DFT results

crystal & symmetry & system & method & remark & DOS near E$_F$ (about ±0.4 eV) [states/eV per atom] \\
\hline
TiTaN & P3m1 & Zr substituting for Ti, 11.1% Zr & HSE06 hybrid DFT & - & 0.205 \\
Sn$_6$Ge$_5$Si & P3m1, No. 156 & - & GGA-PBEsol & - & 0.183 \\
Nb$_2$ScMgN$_4$ & P2/m, No. 10 & nitrogen-site oxygen (ON) (next to 2 Mg, 3 Nb and 1 Sc), substitution level 1/16 & MS-PBEl & doubtful: the cells may differ in a second way, such as a distortion that only some of them made, so their differences needn't come from the stated change & 0.211 \\
Sn$_4$AuAg$_{11}$ & Pm, No. 6 & dopants on mutually distant sites & HSE03 & doubtful & 0.258 \\
ZnIrY & P31m, No. 157 & - & GGA-PBEsol & - & 0.473 \\
InMg$_3$ & P6$_3$/mmc, No. 194 & - & HSE12s & - & 0.403 \\
Cu$_3$AsS$_4$ & P$\bar{4}$3m, No. 215 & arsenic-site lead (PbAs), substitution level 1/4 & HSE06 hybrid DFT & - & 0.227 \\
MoTa$_6$C$_7$ & C2/m, No. 12 & tantalum-site vanadium (site 1 of 3), substitution level 1/18 & HSE06 hybrid DFT & - & 0.260 \\